First-principles data

| formula | symmetry | functional | remark | E_form [eV atom⁻¹] |
|---|---|---|---|---|
| ZrSn2Te6 | P-3m1 | r2SCAN+rVV10 | doubtful: it includes the strain energy of another functional's geometry | -0.44 |